Calculated properties

Task: estimate the B3LYP result for Cd15SnSe16 in Im-3m.
Answer: volume 24.5 Å³ per atom